First-principles data

With hybrid DFT (HSE06), we obtain for a Hf(Ti) center in TiNiAl5 (space group R3m) (1/4 substitution) (remark: doubtful: it includes the strain energy of another functional's geometry) a ΔE_sub of 0.4 eV. With DFT-PBEsol, we obtain for Ti6Pt7Al16 (space group Fm-3m) a DOS within ~0.4 eV of E_F of 0.341 states/eV per atom.